DFT results

crystal & case & method & remark & log10(θ) at adsorption-desorption equilibrium for the intact molecule, 250 °C, reactions ignored \\
\hline
clean Ru(0001) surface & tricarbonyl(trimethylenemethane)ruthenium adsorbed on a full inhibitor layer of 1-hexene (bound by BuCHCH2 → C6H11* + ½ H2; 4.4 per nm²), at a gas pressure of 10 Pa, in a 1.57 nm² simulation cell & transition-state theory on r2SCAN+rVV10 & not checked against measurements; with estimated vibrations & -9.2 \\